{"formula": "BaIn3Bi2 (001) surface", "sg": "C2/m", "case": "7.9 Å thick film", "xc": "HSE06", "remark": "doubtful", "density of states within about 0.2 eV of the Fermi level [states/eV per atom]": 0.292}
{"formula": "KGdPdO3 (100) surface", "sg": "C2/m", "case": "6.3 Å thick film", "xc": "PBEsol", "largest spin moment on one atom [μB]": 6.833}
{"formula": "CuIrS2", "sg": "P2_1/m", "case": "neutral Ir-on-S antisite (site 2 of 2), periodic cell with 32 atoms", "xc": "HSE06", "remark": "doubtful", "calculated widest gap near the Fermi level [eV]": 1.165}
{"formula": "Al3As2Sb", "sg": "P6_3mc", "xc": "PBEsol", "mean electron mass [m_e]": 0.11}